First-principles data

1. Fd-3m La2Hf2O7(110) on F-43m GaSb(110): r2SCAN+rVV10 with HSE06 band edges valence band lineup (La2Hf2O7 measured from GaSb) -3.18 eV, conduction band lineup (La2Hf2O7 measured from GaSb) 2.11 eV
2. F-43m BN(110) on Pnna BiNbO4(010): r2SCAN+rVV10 with HSE06 band edges valence band lineup (BN measured from BiNbO4) -2.08 eV, conduction band lineup (BN measured from BiNbO4) -0.427 eV
3. monolayer SrFI stacked on monolayer PtSSe: r2SCAN+rVV10 with HSE06 band edges conduction band lineup (SrFI measured from PtSSe) 2.08 eV
4. P63/mmc Nb2GaC(10-10) on I41/amd YPO4(100): r2SCAN+rVV10 (remark: this method failed a lab check: work of separation) interfacial work of separation 0.655 J m⁻²